Calculated properties

Crystal, Symmetry, Functional, Remark, Excess enthalpy over a mechanical mixture of Fm-3m MgSe and Fm-3m SrSe [meV per atom]
MgSr3Se4, "Pm-3m, No. 221", DFT (PBEsol), doubtful: the cell and its end members may not have kept one structure, 98.29